Calculated properties

C (space group No. 227), under uniaxial strain of +1.6% in the [001] direction, other dimensions fixed by PET-OMat-S (machine-learned potential) => strain energy 4.629 meV/atom, uniaxial normal stress (compression negative) 15.98 GPa
rutile RuO2, +0.75% [110] uniaxial strain by GFN1-xTB (tight binding) => strain energy 0.579 meV/atom, uniaxial normal stress (compression negative) 1.566 GPa
Zn2SSe (space group No. 115), +3% isotropic strain within the (001) plane by r2SCAN+D3(BJ) => strain energy 9.594 meV/atom, average in-plane stress (tensile positive) 2.446 GPa
zinc oxide (ZnO) (space group No. 216), -3% [111] uniaxial strain by SCAN => strain energy 5.944 meV/atom, uniaxial normal stress (compression negative) -5.237 GPa
WC-type TaN, +2.25% [1-100] uniaxial strain by PET-OMat-S (machine-learned potential) => strain energy 9.550 meV/atom, uniaxial normal stress (compression negative) 12.24 GPa
alpha-B (space group R-3m), -0.8% biaxial strain in the (10-10) plane by PET-OMAD-S (machine-learned potential) => strain energy 1.612 meV/atom, average in-plane stress (tensile positive) -4.535 GPa
AlGa2NAs2 (space group No. 119), +2% isotropic strain within the (001) plane by DFT (PBEsol) => strain energy 5.958 meV/atom, average in-plane stress (tensile positive) 2.555 GPa
sinoite (Si2N2O), +2% [010] uniaxial strain by DFT (PBEsol) => strain energy 3.054 meV/atom, uniaxial normal stress (compression negative) 4.320 GPa
rock-salt SrS, +4.5% isotropic strain within the (111) plane by DFT-LDA => strain energy 29.89 meV/atom, average in-plane stress (tensile positive) 3.939 GPa
AlNb2C MAX phase, +1.2% [0001] uniaxial strain by PET-OMAD-S (machine-learned potential) => strain energy 1.458 meV/atom, uniaxial normal stress (compression negative) 2.765 GPa
Ruddlesden-Popper Ba2SnO4 (space group I4/mmm), +1.6% uniaxial strain along [001], other dimensions held by DFT (PBEsol) => strain energy 2.241 meV/atom, uniaxial normal stress (compression negative) 2.974 GPa
D022 NbPd3 (space group I4/mmm), +1.2% shear strain between [001] and [110] by PET-OMAD-S (machine-learned potential) => strain energy 0.777 meV/atom, τ_shear 1.379 GPa
B2NP (space group No. 115), under uniaxial strain of +4.5% in the [001] direction, other dimensions fixed by DFT (PBEsol) => strain energy 26.33 meV/atom, uniaxial normal stress (compression negative) 21.51 GPa
Al3BN2P2 (space group No. 115), +1.6% [001] uniaxial strain by MACE-MPA-0+D3(BJ) (machine-learned potential) => strain energy 1.271 meV/atom, uniaxial normal stress (compression negative) 2.071 GPa
calcium magnesium nitride (CaMg2N2) (space group No. 164), -2.4% (0001) biaxial strain, out-of-plane dimension fixed by DFT-LDA => strain energy 15.59 meV/atom, average in-plane stress (tensile positive) -8.575 GPa
In (space group No. 139), +1.2% [100] uniaxial strain by PBE+D3 (remark: doubtful: the k-mesh, or the interpolation on it, may be too coarse) => strain energy -0.174 meV/atom, uniaxial normal stress (compression negative) 0.045 GPa
indium gallium nitride (InGaN2) (space group No. 156), +2.4% (0001) biaxial strain, out-of-plane dimension fixed by MACE-MPA-0 (machine-learned potential) => strain energy 12.85 meV/atom, average in-plane stress (tensile positive) 5.991 GPa
L12 Ni3Si, -1.6% [110] uniaxial strain by GFN1-xTB (tight binding) => strain energy 0.495 meV/atom, uniaxial normal stress (compression negative) -0.984 GPa
rock-salt HfN, -3.6% isotropic strain within the (110) plane by PET-OMAD-S (machine-learned potential) => strain energy 49.60 meV/atom, average in-plane stress (tensile positive) -20.42 GPa
ScGaN2 (space group P3m1), +1.5% biaxial strain in the (0001) plane by RPBE => strain energy 4.006 meV/atom, average in-plane stress (tensile positive) 3.128 GPa
indium phosphide (InP), under uniaxial strain of -1.5% in the [111] direction, other dimensions fixed by SCAN => strain energy 3.128 meV/atom, uniaxial normal stress (compression negative) -2.167 GPa
cubic BAs, -0.75% [110] uniaxial strain by GFN1-xTB (tight binding) => strain energy 0.732 meV/atom, uniaxial normal stress (compression negative) -2.409 GPa
AlBNAs (space group No. 160), +2.4% (10-10) biaxial strain, out-of-plane dimension fixed by PET-OMAD-S (machine-learned potential) => strain energy 15.74 meV/atom, average in-plane stress (tensile positive) 8.056 GPa
half-Heusler LiZnAs (space group F-43m), -1% biaxial strain in the (001) plane by PET-OMat-S+D3(BJ) (machine-learned potential) => strain energy 1.273 meV/atom, average in-plane stress (tensile positive) -1.251 GPa